initially bare Si0.5Ge0.5(100), with buckled dimers (p(2×2)), after adsorbing 3.3 HCl per nm², 1.23 nm² cell by r2SCAN+rVV10 (remark: from a provisional projection; one random arrangement of the alloy) => mean H-Ge ICOHP for added H bonded to 1 Ge -6.10 eV, ICOBI_avg (H–Ge) for added H with 1 H–Ge bonds 0.94
HBr-covered Ge(100), 0.8 molecules/nm² adsorbed on the clean p(2×2) buckled-dimer reconstruction, 1.28 nm² slab cell by r2SCAN+rVV10 (remark: from a provisional projection) => mean H-Ge ICOHP for added H bonded to 1 Ge -6.05 eV, ICOBI_avg (H–Ge) for added H with 1 H–Ge bonds 0.93